Calculated properties

tetragonal ZrSiO<sub>4</sub> (zirconium silicate) (space group P4/nbm) was studied in DFT (r2SCAN), where its lattice constant a equals 5.096 Å, its lattice constant c equals 4.511 Å, its density equals 5.196 g/cm³, its mean distance to the nearest neighbour equals 1.753 Å, its shortest distance from Si to its first shell of neighbours equals 1.661 Å and its longest distance from Si to its first shell of neighbours equals 1.661 Å. As measured, ZrSiO4 (phase not stated) has a density of 4.68 g/cm³.
tetragonal NaCuO (space group P4/mmm) was studied in DFT-PBE, where its elastic Debye temperature equals 400.5 K.
Within DFT-PBE, MgZnGe2O6 (space group Pmc21) is found to have a lattice constant a of 7.397 Å, a lattice constant b of 5.055 Å, a lattice constant c of 5.155 Å, a density of 5.702 g/cm³ and a mean distance to the nearest neighbour of 1.942 Å.
Within DFT-PBEsol, Fe2PdNi (space group P4/mmm) (remark: doubtful) is found to have a net magnetic moment of 1.68 μB/atom.
CsMnI3 (space group P63/mmc) (-1.2% biaxial strain in the (0001) plane) was studied in DFT (r2SCAN), where its lattice constant a equals 8.184 Å, its lattice constant c equals 6.968 Å, its density equals 4.671 g/cm³, its mean distance to the nearest neighbour equals 3.141 Å, its shortest distance from Cs to its first shell of neighbours equals 4.092 Å and its longest distance from Cs to its first shell of neighbours equals 4.232 Å. As measured, unstrained CsMnI3 (P63/mmc) has a = 8.18, c = 6.95 Å (single crystal, X-ray diffraction).
Within PET-OMAD-S+D3(BJ) (machine-learned potential), scrutinyite (lead dioxide) ((100) plane strained biaxially by +1%) is found to have an energy relative to the unstrained cell of 0.693 meV/atom and a mean in-plane stress, positive in tension of 0.836 GPa.
monoclinic ordered Ge<sub>1.5</sub>Si<sub>1.5</sub>N<sub>4</sub> (space group C2) was studied in MACE-MPA-0 (machine-learned potential), where its shear modulus (Hill average) equals 116.8 GPa, its Young's modulus (Hill average) equals 295.6 GPa, its Poisson's ratio (Hill average) equals 0.266, its Vickers hardness (empirical estimate) equals 17.63 GPa, its longitudinal speed of sound in a polycrystal equals 8.939 km/s and its transverse speed of sound in a polycrystal equals 5.048 km/s.
Within DFT-PBE, simple cubic Ge (space group Pm-3m) (remark: doubtful: the k-mesh, or the interpolation on it, may be too coarse) is found to have a shear modulus (Hill average) of 24.32 GPa, a Young's modulus (Hill average) of 65.34 GPa, an elastic constant C11 of 155.9 GPa and an elastic constant C12 of 26.12 GPa. Experimentally, Ge (Fd-3m) has a shear modulus of 52 GPa (300 K, sqrt(C44(C11-C12)/2) from single-crystal constants) and a Young's modulus of 130 GPa.